First-principles data

transition-state theory on rev-vdW-DF2//r²SCAN+rVV10 (no better than guessing on published processes) run on pair of bare Ru(0001) and, as its reference, amorphous SiO2 with 4.1 OH/nm², initial uptake of (tert-butylimido)tris(dimethylamido)tantalum with no inhibitor, precursor pressure at the surface 10 Pa (remark: this method missed its lab check on sticking probabilities; first steps on ideal surfaces, not a film's selectivity; one patch of a glass that a learned potential made; the slab has a lower form; this approach missed its lab check on selectivity; uptake on Ru(0001) may be too high) finished: log10 of the uptake rate on Ru(0001) over that on SiO2 (150 °C) = 0.0, log10 of the uptake rate on Ru(0001) over that on SiO2 (250 °C) = 0.0, log10 of the uptake rate on Ru(0001) over that on SiO2 (350 °C) = 0.1